First-principles data

| formula | space group | functional | result |
|---|---|---|---|
| O20YZr9 | P1, No. 1 | DFT-HSE06 | largest sphere-integrated O moment magnitude 0.52 μ_B |
| CaF8LuNa2 | I-4m2, No. 119 | DFT-HSE06 | largest sphere-integrated F moment magnitude 0.13 μ_B |